Simulation summary

Crystal & Space group & Functional & Calculated E$_g$ [eV] & experiment \\
\hline
orthorhombic Ca$_5$P$_4$ & Cmce & HSE06 & 1.3 & - \\
monoclinic BiSrO$_2$F & P2$_1$/m & HSE06 & 3.8 & - \\
triclinic AlPSe$_2$S$_2$ & P1 & HSE06 & 2.6 & - \\
monoclinic AuSrO$_2$ & C2/m & HSE06 & 2.9 & - \\
K2NaMoO4 & I-4 & HSE06 & 2.2 & - \\
rhombohedral CdBaSbI & R$\bar{3}$m & r2SCAN+rVV10 & 0.5 & - \\
orthorhombic C$_{10}$H$_{10}$N$_4$O$_6$ & Fdd2 & HSE06 & 3.4 & - \\
BaCuAmS3 & Cmcm & HSE06 & 1.2 & - \\
Ir5In3 & Cmmm & r2SCAN & 0.0 & - \\
monoclinic TaCsI$_6$ & C2/c & r2SCAN+rVV10 & 1.2 & - \\
trigonal LaLi$_2$NaP$_2$ & P$\bar{3}$m1 & HSE06 & 1.2 & - \\
orthorhombic ZrSr$_3$F$_{10}$ & Cmcm & HSE06 & 8.2 & - \\
SnGeSiO6 & P312 & HSE06 & 4.2 & - \\
cubic BiCuCa & F$\bar{4}$3m & HSE06 & 0.2 & - \\
tetragonal Co$_2$CrV & P4/mmm & r2SCAN & 0.0 & - \\
hexagonal Al$_3$Pd$_2$U & P6/mmm & r2SCAN & 0.0 & band gap 0 eV (a metal, no gap) \\